Within LDA on r²SCAN+rVV10 geometries, an isolated MgO(110) slab of 10 cation planes built from the B1 (Fm-3m) phase (2×2 cell, with 5 H2O taken up on each face per 50 Å² cell) (remark: the same calculation in r2SCAN+rVV10 missed its lab check) is found to have a specific surface energy (mean of both faces, relative to the crystal and free H2O at 0 K) of -1.04 J/m² and a binding energy per adsorbed H2O relative to the pristine film (negative for favorable binding) of -2.221 eV.

atomic F adsorbed on TiN(111), with a full layer of O in the places of the next N, and H on one O in three (coverage 1.08 per nm²) was studied in rev-vdW-DF2 (remark: not checked against measurements; an idealized termination; a bond of the surface opens), where its binding energy to the surface (negative if bound) equals -4.41 eV and its adsorption energy relative to ½ F2 equals -3.23 eV.

gaseous ClO (name: chlorine monoxide) was studied in ωB97M-V//ωB97X-D3(BJ), where its adiabatic IP equals 10.82 eV and its adiabatic electron affinity equals 2.19 eV.

the isolated neutral Kr–In diatomic system (lowest electronic state found, relative to the separate atoms) was studied in scalar-relativistic Hartree-Fock (remark: not checked against measurements), where its pair potential V(r) at r = 3.5 Å equals 0.105 eV.

Within RPBE//rev-vdW-DF2, the reaction Si3H8* → SiH3SiH2* + SiH3* on Si-terminated NiSi2(111) is found to have an ETS relative to the gas-phase reactant of 1.35 eV.

Within B2GP-PLYP-D3(BJ)//ωB97X-D3(BJ), Se–OH bond cleavage in gas-phase Se(OH) (remark: not checked against measurements) is found to have an energy required to break the bond at T = 0 K of 2.76 eV.

interstitial-type O defect near the boundary of non-crystalline Al2O3 on non-crystalline InGa3Zn2O8 (0.9 Å into the amorphous InGa3Zn2O8 from interface 2, bonded to 1 Al + 1 Ga + 1 O at charge +2, bonded to 1 Ga + 1 In + 1 Zn at charge -2) was studied in hybrid DFT (HSE06) (remark: one site in one model; a metastable level; the glass itself may hold the carrier; includes a wider rearrangement of the stack; the defect moves or rebonds away from this site; not converged with the cell's size; its depth differs with its charge; this method missed its lab check), where its 0/-1 trap level above the valence band edge of amorphous InGa3Zn2O8 equals 2.04 eV, its EC − Et (0/-1, a-InGa3Zn2O8) equals 0.82 eV, its 0/-1 trap level above the valence band edge of amorphous Al2O3 equals 1.66 eV and its EC − Et (0/-1, a-Al2O3) equals 3.78 eV.

Within r²SCAN+rVV10, the reaction SiHCl3(g) → SiCl3* + H* (dissociative adsorption; SiCl3 goes to the Si atom and H to the C atom) at two bonded surface atoms (bare Si and bare C) on otherwise H-covered 4H-SiC(11-20) (1.07 nm² cell) is found to have a zero-point correction to E_ads before reaction of 0.01 eV and a zero-point energy correction to the reaction energy from the separated reactants to the product of 0.11 eV.

Within DFT (r2SCAN), the C interstitial at the coincidence interface between tetragonal WSi2(110) and Ta-terminated TaN(0001) (WC structure) (one solute atom per 0.71 nm², matched at 4:9 surface cells, rotated by 0.2°, TaN strained by 3.1% and 2.3%) (remark: not checked against measurements; an idealized interface, with no sites tried inside the TaN; the host has moments that may be an artifact; the conductor would break within itself first) is found to have a free surface segregation energy, bulk WSi2 interstitial site → WSi2 fracture surface (negative when surface-bound) of -4.75 eV.

the reaction SiN(CH3)2* → N(CH3)2* + Si* on Si-terminated tetragonal WSi2(112) was studied in r²SCAN+rVV10//rev-vdW-DF2 (remark: the same calculation in rev-vdW-DF2 missed its lab check; no saddle, as the path falls straight to the products; the top lies below the separated reactants or products), where its ΔE_max of the proposed path vs. adsorbed reactant equals -0.13 eV.

the gas-phase dissociation TeCl(OiPr)⁺ → TeCl⁺ + OiPr was studied in ωB97M-V//ωB97X-D3(BJ) (remark: not checked against measurements; the ion is at best metastable), where its E_diss at 0 K equals 3.00 eV.

A Ga atom (neighbours O at 1.81, 1.82 and 1.82 Å; nearest metal Ga at 2.78 Å; 1.75 Å from the defect) at an O vacancy (charge +1; the missing O was bonded to 2 Ga and 1 Zn; nearest metals Ga at 1.7 Å, Ga at 1.8 Å, Zn at 2.6 Å, Zn at 3.2 Å and Ga at 3.3 Å) in amorphous In-Ga-Zn-O (In:Ga:Zn = 1:3:6) was studied in DFT (r2SCAN) (remark: a learned potential made the glass; this form is never the stable one in HSE06), where its s-projected atomic spin population (PAW sphere) equals 0.037 electrons, its np↑ − np↓ within the atomic PAW sphere equals 0.080 electrons and its on-site d spin population (PAW sphere) equals 0.013 electrons.